Simulation summary

* Ca3GaAs3 [Pnma, #62]: HSE06 volume 24.7 Å³/atom
* wolframite InTaO4, gap: G0W0: the Bethe-Salpeter equation (on r²SCAN's bands, from G0W0's gap) theoretical photon energy of the first bright exciton (counted from G0W0's gap) 5.26 eV